{"formula": "the reaction SiI* + H* → HI* + Si* on Si-terminated TaSi2(10-12) precovered with 7.9 Si per nm²", "case": "1.53 nm² cell", "xc": "rev-vdW-DF2", "breaking Si-I bond distance at the TS [Å]": 3.74, "I-H bond length in the transition state (forming bond) [Å]": 2.00, "transition-state imaginary-mode wavenumber with immobile slab atoms, sign dropped [cm^-1]": 256, "net adsorbate charge at the transition state from Bader analysis [e]": -0.12, "zero-point energy contribution to the forward activation barrier [eV]": -0.12}